Simulation summary

## GaN (P63mc), ordered alloy with Sc on 1 of 6 Ga sites, wurtzite structure, neutral Ga5ScN6 cell of symmetry P31m, in shear on (10-10) along [-12-10], other stresses relaxed
RPBE results
shear stress based on instantaneous area at a shear strain γ of 1.4%: 1.12 GPa
shear stress based on instantaneous area at a shear strain γ of 3.5%: 2.79 GPa
shear stress based on instantaneous area at a shear strain γ of 7%: 5.45 GPa
shear stress based on instantaneous area at a shear strain γ of 10.5%: 7.87 GPa
shear stress based on instantaneous area at a shear strain γ of 14%: 9.96 GPa
shear stress based on instantaneous area at a shear strain γ of 17.5%: 11.7 GPa